Calculated properties

germanium (100) surface in the 2×1 reconstruction with one hydrogen atom at each end of every dimer, etch step (*Ge)2(*GeH)GeH + HBr(g) → (*Ge)2(*GeH)GeBr + H2(g) (HBr replacing H), lateral cell size: 1.28 nm² by r2SCAN+rVV10 (remark: its k-points omit Γ, so the gap may be too wide) -> lowest unoccupied orbital energy ε$_{LUMO}$ of the slab relative to E$_{vac}$ (post-step, any volatile product removed) -3.82 eV
α-cristobalite SiO2(101) with 4.9 single silanols per nm², etch step (*O)2ZrF2 + HF(g) + H2O(g) → (*O)ZrF3···*OH + H2O(g) (HF adding across the Zr-O back bond, with H2O as the proton's relay; once the site has reacted with 1 HF; Zr in place of the reacting Si atom; the site also has a dative bond to *OH), 1.63 nm² cell by HSE06-D3(BJ)//r2SCAN+rVV10 -> lowest unoccupied orbital energy ε$_{LUMO}$ of the slab relative to E$_{vac}$ (post-step, any volatile product removed) -1.77 eV
OH-covered a-InGaZnO$_{4}$ with 6.9 OH sites per nm², reaction OH* + N2H4 → NHNH2* + H2O (surface group's replacement), computational cell spanning 1.16 nm^2 by HSE06-D3(BJ)//r2SCAN+rVV10 (remark: one patch of a glass that a learned potential made) -> lowest unoccupied eigenvalue of the final-state slab (E$_{vac}$ = 0, any gas-phase product removed) -3.01 eV
Si(111), with one H on each top Si atom, etch step (*Si)Ge(OH)3 + HCl(g) → *SiH + GeCl(OH)3(g) (HCl breaking the last Ge-Si back bond), 1.15 nm² cell by r2SCAN+rVV10 (remark: its k-points omit Γ, so the gap may be too wide) -> lowest unoccupied orbital energy ε$_{LUMO}$ of the slab relative to E$_{vac}$ (post-step, any volatile product removed) -3.62 eV
(0001) face of β-Si$_{3}$N$_{4}$ bearing 6.0 NH$_{2}$ and 6.0 NH per 100 Å², reaction N-SiH2(NEt2)* + N → N-SiH(NEt2)* + NH (hydrogen abstraction by a radical; following N-H* + SiH2(NEt2)2 → N-SiH2(NEt2)* + HNEt2; the grafted Si is bonded to one NH of the surface), computational cell spanning 1.50 nm^2 by HSE06-D3(BJ)//r2SCAN+rVV10 -> lowest unoccupied eigenvalue of the final-state slab (E$_{vac}$ = 0, any gas-phase product removed) -1.54 eV
otherwise H-passivated Si(001)-(2 × 1) surface, reaction F* + H* → HF(g) (recombinative desorption) at the two atoms of one dimer (Si-F and Ge-H), computational cell spanning 2.36 nm^2 by r2SCAN+rVV10 (remark: its k-points omit Γ, so the gap may be too wide) -> lowest unoccupied eigenvalue of the final-state slab (E$_{vac}$ = 0, any gas-phase product removed) -4.06 eV
AlN(10-10), with one NH2 on each top Al and one H on each top N, reaction N-AlMeCl* + NH2 → N-AlCl(CH2)* + NH3 (hydrogen abstraction by a radical; following N-H* + AlMe2Cl → N-AlMeCl* + CH4; the grafted Al is bonded to one N and one NH2 of the surface), 0.93 nm² cell by HSE06-D3(BJ)//r2SCAN+rVV10 -> lowest unoccupied eigenvalue of the final-state slab (E$_{vac}$ = 0, any gas-phase product removed) -2.65 eV
clean MgO(100) surface, etch step *Mg + *OH + HBr(g) → *Mg-Br + H2O(g) (HBr turning OH into H2O; once the site has reacted with 1 HBr), lateral cell size: 1.41 nm² by HSE06-D3(BJ)//r2SCAN+rVV10 -> lowest unoccupied orbital energy ε$_{LUMO}$ of the slab relative to E$_{vac}$ (post-step, any volatile product removed) -2.50 eV